Calculated properties

crystal & space group & case & functional & calculated Eg [eV] & measured \\
\hline
Y2AuMg & Fm-3m, cubic & -1% biaxial strain in the (111) plane & WC & 0.00 & - \\
cyclohexasulfur (sulfur) & - & at 1 GPa & HSE06+D3 & 3.23 & S (Fddd) at ambient pressure: band gap 2.5 eV \\
MgCdZn4O6 & P3 & - & DD-RSH-CAM & 3.56 & - \\
TiNb2WCo2 & I4mm, tetragonal & +1.5% biaxial strain in the (001) plane & hybrid DFT (HSE06) & 0.00 & - \\
C6H14N4O4Se2 & P-1 & - & r2SCAN+D3(BJ)-ATM & 2.36 & - \\
ordered Mg0.25Cd0.75Se0.25Te0.75 & P3m1, trigonal & -2.4% biaxial strain in the (0001) plane & hybrid DFT (HSE06) & 1.39 & - \\
tin diselenide & P2_1/c, monoclinic & - & GW (G₀W₀@r2SCAN) & 2.75 & SnSe2 (P-3m1): band gap 1.05 eV (approximate value) \\
C4H4TlI3N2 & P-1, triclinic & +0.75% uniaxial strain along [010] & HSE06+D3(BJ) & 2.91 & - \\
Hf3Ti2C2N3 & R3m & - & hybrid DFT (HSE06) & 0.00 & - \\
Sr3ZrTi2O9 & P-3m1, trigonal & on the lattice of Ba3ZrTi2O9 & hybrid DFT (HSE06) & 3.60 & - \\
ScAg2GaS4 & C2, monoclinic & C2 order & DSH & 3.16 & - \\
PtNi4 & I4/m, tetragonal & +1.6% biaxial strain in the (001) plane & MS2 & 0.00 & - \\
TiSnS2Se2 & P-3m1, trigonal & - & PBE0 & 1.55 & - \\
Sc5SiTe4 & I4/m, tetragonal & +4.5% biaxial strain in the (001) plane & DFT (LDA) & 0.00 & - \\
tetragonal Heusler MnRh2Sb & - & - & OFR2 & 0.00 & - \\
C6H7N3OS & P21/c & - & HSE06+D3 & 3.45 & - \\